Simulation summary

| Formula | Space group | Method | Remark | Result |
|---|---|---|---|---|
| Ag4 Ca1 P2 | No. 136 | DFT (PBEsol) | without LO-TO splitting | maximum zone-center phonon frequency (no LO-TO splitting) 303 cm-1 |
| Ag2 Ca3 Mg1 | No. 123 | HSE06 hybrid DFT | - | computed energy band gap 0.00 eV |